Calculated properties

Compound; Space group; Method; Result
CaAs2P; P-1; DFT (r2SCAN); bulk modulus K 48 GPa
1L-ZrS2/1L-PtSe2; -; r²SCAN+rVV10; "binding energy between the layers 14.4 meV Å⁻²; interlayer distance 3.36 angstrom; interfacial dipole 0.101 eV"